1. PbCl₂, nanosheet: DFT (PBE) valence band maximum below the vacuum level 7.23 eV
2. HfSnS₂Se₂ (space group No. 6), nanosheet, 2 layers: HSE06 hybrid DFT (remark: doubtful: the step to a band edge, which was taken from another method's bands, may not hold here) CBM depth below vacuum 6.25 eV